First-principles data

triclinic HgCaBaP2 [P1], P1 configuration, 57% heteroatomic pairs by LDA (remark: doubtful: it includes the strain energy of another functional's geometry) => configurational energy (Cmc21 ordering taken as zero) 57.55 meV/atom